First-principles data

Formula; System; Theory; min. Wiberg BO for Ca–O(carboxyl); max WBI(Ca–O_carboxyl); Lowest Wiberg index between calcium and an aqua ligand; Largest Ca–O(water) Wiberg bond index
aqueous [Ca(C2HO4)(H2O)6]⁺; "dodecahedral, singlet, ligand bound by 2 carboxyl O, protonated at carboxyl O; ligand, in any protonation state: oxalate"; ωB97M-V/SMD//B3LYP-D4 with no outer waters; 0.05; 0.07; 0.05; 0.06